Computed values

| crystal | symmetry | case | functional | remark | result |
|---|---|---|---|---|---|
| amorphous Ti42C17N41 with one Ti atom replaced by Ru | - | sample mean, one value per site | r2SCAN | not checked against measurements; a learned potential made the glass; sites were chosen for an easy hop of the host's atom | solute–vacancy binding energy for an adjacent Ti vacancy (positive = attraction) 0.09 eV; Em (hop into adjacent Ti vacancy) 1.21 eV; ΔQ relative to Ti self-diffusion (ΔEm − Eb, vacancy mechanism, Eb > 0 for attraction) -0.29 eV |
| isolated neutral Se–Lu atom pair | - | lowest state found, head-on (180° c.m. scattering), c.m. energies | scalar-relativistic CCSD(T) | not checked against measurements | minimum interatomic separation R_min in a collision at 1 eV 1.853 Å; minimum interatomic separation R_min in a collision at 3 eV 1.790 Å; minimum interatomic separation R_min in a collision at 10 eV 1.642 Å; minimum interatomic separation R_min in a collision at 30 eV 1.424 Å; minimum interatomic separation R_min in a collision at 100 eV 1.146 Å; minimum interatomic separation R_min in a collision at 300 eV 0.903 Å |
| Al replacing Ni at the coincidence heterointerface of NiAl(110) and the Si-terminated (111) face of 3C-SiC | - | antisite coverage of 1 per 1.16 nm², lattice matching 10:14 (surface cells), θ = 10.9°, ε(SiC) = 1.4%, -0.6% | RPBE | the same calculation in r2SCAN missed its lab check; an idealized interface, with no sites tried inside the SiC; a lower, rearranged form isn't counted; a lower, rearranged form on a fracture surface isn't counted; includes a transfer of charge that parted faces wouldn't have | Rice–Wang ΔW per antisite atom segregated to the SiC fracture surface (negative if embrittling) -0.51 eV |
| fluorinated α-Al2O3(1-102), with 8.2 terminal F and 8.2 bridging F per nm² | - | etch step *AlF3 + HCl(g) → *AlF3-Cl + H (on 1 O) (HCl splitting its H-Cl bond), 1.22 nm² supercell | HSE06-D3(BJ)//r2SCAN+rVV10 | the saddle covers only a later part of the step; the surface is metastable, as it has a lower form | calculated thin-slab band gap including surface states at the transition state 7.38 eV |
| amorphous SiO2 with 4.1×10¹⁴ OH/cm² | - | reaction OH* + tBuCOOH → O2CtBu* + H2O (tBuCOOH = pivalic acid), 1.45 nm² surface unit cell | rev-vdW-DF2//r2SCAN+rVV10 | r2SCAN+rVV10 missed its lab check on barriers; one patch of a glass that a learned potential made; the saddle covers only part of the step; the slab has a lower form | activation barrier from the adsorbed state 1.19 eV; TS energy relative to separated reactants -0.04 eV |
| the gas-phase dissociation CH2FCF2⁺ → CH2FCF + F⁺ | - | parent molecule: 1,1,2-trifluoroethyl radical | ωB97M-V//ωB97X-D3(BJ) | not checked against measurements | reaction energy for dissociation at 0 K 13.76 eV |
| ZnSe | F-43m | intrinsic stacking fault on (111), in a short supercell | r2SCAN | - | dilatation normal to the fault plane 0.021 Å |
| S substituting for Ni at the coincidence interface of NiAl(110) with O-terminated α-quartz SiO2(0001) | - | one solute atom per 1.74 nm², matched at 15:8 surface cells, rotated by 30°, SiO2 strained by 2.9% and 0.8% | r2SCAN | not checked against measurements; an idealized interface, with no sites tried inside the SiO2; the partner has distorted; the solute relaxes over 1 Å off that site | ΔE_seg for the lowest-energy segregation site, bulk NiAl substitutional reference (negative = attractive) -3.98 eV |
| SiH2F2* → SiHF2* + H* on the (011) surface of PtSi | - | - | non-spin-polarized r2SCAN+rVV10//rev-vdW-DF2 | the same calculation in rev-vdW-DF2 missed its lab check; these minima needn't be the lowest | forward reaction barrier relative to the local minimum directly before the TS 0.215 eV; reverse reaction barrier, Eb,rev, from the minimum reached by downhill relaxation from the TS to the product side 1.813 eV |
| fifth intermediate in the aqueous cleavage of the Si-N bond of Si(NH2)3-NHSiH3 (a cluster model of silicon nitride) by HF with H3O⁺ | - | 3 further explicit waters, etchant at 1 mol/L, its parts already together, associative path; at this point: adduct | B3LYP-D4/C-PCM | - | silicon–nitrogen separation along the bond to the leaving group 2.003 Å |
| reaction Co(tmeda)* → Co* + tmeda* on Si-terminated CoSi2(111) precovered with 2.7 Co per nm² | - | 1.12 nm² cell, tmeda: tetramethylethylenediamine | rev-vdW-DF2 | this method puts whole depositions too far uphill | reaction energy for separately adsorbed reactants and products 0.03 eV |
| antipolar orthorhombic HfO2 (Pbca) with 6.25% N substitution on the anion sublattice and 3.12% compensating vacancies on the O sublattice | - | Hf32O58N4 periodic cell, no epitaxial constraint, relaxed lattice | r2SCAN+rVV10 | not checked against measurements | calculated bandgap (counting any defect levels) 3.4 eV |
| Re(0001) with 3.8 F/nm² on the terrace | - | etch step *ReF3 + *F → ReF4(g) (the Re is an adatom, and takes F from the terrace), surface unit cell of 1.05 nm² | rev-vdW-DF2//r2SCAN+rVV10 | not checked against measurements; the open-shell product is less sure | ΔE to the separated products 4.05 eV; product desorption energy from the most stable adsorption geometry found 3.84 eV |
| gaseous ZnEt(CF3)⁻ | - | doublet, anion of: ethyl(trifluoromethyl)zinc | ωB97X-D3(BJ) | - | Hirshfeld charge on Zn -0.02 e; total Hirshfeld charge of the C₂H₅ ligand -0.44 e; total Hirshfeld charge of the CF₃ fragment -0.55 e; Hirshfeld ρs(Zn) 0.75; Hirshfeld spin density on the ethyl group 0.14; Hirshfeld spin population on the CF3 ligand 0.11 |
| amorphous SiO2 with one OH group to six Si (modelled as Si36O75H6) | - | reaction Si-OH + NH3 → Si-NH2 + H2O of one molecule with one Si-OH bond, at one 1.61 Å bond picked as typical, with the attacked Si bonded to 4 O, and the leaving O to 1 H and 1 Si at an angle of 123° to the bond | r2SCAN on r2SCAN+rVV10 geometries | barely checked against measurements; the glass is a bond-switching model; probably about 0.2 eV too low, to judge by coupled cluster on molecules | E(TS) − E(free molecule) − E(empty glass) 1.42 eV; reaction barrier measured from the molecule's most stable state beside the bond 1.77 eV |
| non-crystalline HfO2 layer over a non-crystalline Al2O3 underlayer | - | Hf atom (bonded to 6 O at 1.97 to 2.49 Å; 3.8 Å from the defect's centre; 0.5 Å into the amorphous HfO2 from the interface) at an O vacancy (charge 0; 4.1 Å into the amorphous HfO2 from the interface) in a stack | PBEsol ΔSCF on HSE06 geometries | atoms' shifts narrowly missed their lab check; one small model of the interface; the frozen core made Hf's shifts 21% too large in test molecules | Hf 4f CLS vs. mean BE inside defect-free a-HfO2 -0.43 eV; initial-state part of ΔEB(Hf 4f) w.r.t. the mean EB of interior sites in amorphous HfO2 with the defect absent 0.00 eV; total minus initial-state Hf 4f BE shift, both measured from the mean line inside the amorphous HfO2 with the defect absent -0.43 eV |
| W(CO)6 adsorbed on bare amorphous InGaZnO4 | - | coverage 0.86 per nm², intact | RPBE-D3//r2SCAN+rVV10 | not checked against measurements; one small patch, and a learned potential made the glass; a bond of the surface opens | adsorption energy E_ads (negative = exothermic) -0.64 eV |
| MnP-type PdSi(010) capped with a thin melt-quenched SiO2 layer | - | layer with 39 atoms nm⁻², mean of 2 structures, cell cross-section 137 Å² | r2SCAN | not checked against measurements; a learned potential made the layer | fraction of reflected electrons with conserved in-plane wavevector 0.39; share of reflected electrons that change band 0.61 |
| bixbyite In2O3 | - | substitutional sodium impurity at the indium site, charge -1, spin 1/2, on the In site with 6 O at a mean 2.18 Å, about C1 symmetry, nucleus: In with 6 O at 2.08 to 2.40 Å, 2.4 Å from the atom with the most spin | HSE06 | this charge is never the stable one; the isotropic part lacks core polarization | ¹¹⁵In HFC tensor principal value closest to zero -212 MHz; ¹¹⁵In A-tensor principal component (middle in magnitude) -218 MHz; ¹¹⁵In HFC tensor principal value of greatest magnitude -224 MHz |
| pristine Ru(0001) | - | reaction RuO4 → RuO3* + O* at a full inhibitor layer of trichloro(propyl)silane (bound by Si(nPr)Cl3 → SiC3H7Cl* + 2 Cl*; 1.3 per nm²), less one molecule per cell,, 1.57 nm² surface unit cell | optB88-vdW//r2SCAN+rVV10 | not checked against measurements; from a constrained structure, not a true saddle; its electronic state is in doubt | TS energy relative to separated reactants -4.71 eV; change in transition-state energy due to the inhibitor (inhibited − uninhibited, most favorable site on each) -0.15 eV |
| α-In2Se3-structured bilayer Ga2S3 with cation coordination 6-4-4-6 and site sequence AcBbA BcCaB from bottom to top | - | bottom-up stacking notation, uppercase anions | r2SCAN+rVV10 | not checked against measurements | vacuum-aligned VBM (top-side vacuum, at fractional distance 0.31 from Γ to M) -7.159 eV; layer-projected weight of the valence band maximum (VBM) on layer 1 from the bottom 7 %; layer-projected weight of the valence band maximum (VBM) on layer 2 from the bottom 93 %; CB minimum w.r.t. the vacuum above the top surface (k at 0.96 of Γ→M) -5.075 eV; CBM weight on layer 1 from the bottom 59 %; CBM weight on layer 2 from the bottom 41 % |
| antipolar orthorhombic (Pbca) HfO2 with Y on 3.12% of the cation sites and Ta on 3.12% of the cation sites | - | stress-free, one quasi-random Hf30YTaO64 cell | PBEsol | not checked against measurements | total energy difference with respect to the polar Pca2_1 polymorph -16.8 meV per formula unit |
| SiN:H (Si-rich, amorphous, H content 13 at.%, model Si52N56H16) | - | reaction Si-H + H2O → Si-OH + H2 of one molecule with one Si-H bond, at one 1.49 Å bond picked as typical, with the attacked Si bonded to 1 H, 1 N and 2 Si, and the leaving H to 1 Si | rev-vdW-DF2 on r2SCAN+rVV10 geometries | not checked against measurements; the glass is a bond-switching model | energy of the molecular precursor state relative to the gas-phase molecule plus the empty glass -0.68 eV |
| Si(110) with adsorbed H covering the rest of the surface | - | band of the bend of SiH bonded to three Si (2 modes per cell) at the reacting site after the step SiH3* → SiH* + H2(g) (at two bonded surface atoms (Ge-SiH3 and Ge-H)), 1.3 nm² supercell | rev-vdW-DF2 | the product may have lower forms | intensity-weighted centroid of the harmonic frequencies 608 cm^-1 |